Computed values

1. In3PAs2 (I-4m2): r2SCAN meta-GGA lattice constant a 4.274 Å, lattice constant c 18.10 Å, density 5.277 g/cm³, mean distance to the nearest neighbour 2.607 Å
2. SnGaKSeS3 (P1): DFT-LDA volume 26.5 Å³ per atom
3. Cu3TlSeS (C2/m): PET-OMat-S (machine-learned potential) volume 19.3 Å³ per atom
4. SrB2PtO6 (R-3): GGA-PBEsol lowest optical phonon at the zone centre (negative if imaginary) 118.7 cm⁻¹, mean electronic relative permittivity 4.483, long-wavelength refractive index (mean over directions) 2.117, birefringence (extraordinary less ordinary index) -0.414
5. Ag5Hf (P4/mmm), +2% biaxial strain in (001), no Poisson relaxation: HSE06 hybrid DFT lowest optical phonon at the zone centre (negative if imaginary) 46.87 cm⁻¹
6. Ca3SrS4 (P4/mmm), -1.5% uniaxial deformation along [110]: vdW-DF2 lowest optical phonon at the zone centre (negative if imaginary) 73.37 cm⁻¹
7. Al2GaInAsPSb2 (P1): HSE06 hybrid DFT theoretical band gap 0.93 eV
8. Cs3LaSc2S6 (Cm): GAM (remark: doubtful: it includes the strain energy of another functional's geometry) formation energy -1.42 eV per atom
9. BiSbTe2Br2 (Pm), cell parameters taken from BiSbTe2I2: GLLB-SC theoretical band gap 1.97 eV
10. Cu4FeS4 (I-42m): WC density of states within about 0.2 eV of the Fermi level 0.324 states/eV per atom, spin polarisation near the Fermi level 94.57 %, largest spin moment on one atom 2.959 μB
11. ZnSbO2I (P21/m): AM05+U (remark: doubtful) hole mass (harmonic mean over directions) 0.911 m_e
12. Fe3WSi2 (P4/mmm), uniaxial strain ∥ [100]: +1.5%, transverse dimensions constant: r2SCAN meta-GGA density of states within about 0.2 eV of the Fermi level 0.414 states/eV per atom, energy relative to the unstrained cell 4.103 meV/atom, uniaxial stress, positive in tension 7.722 GPa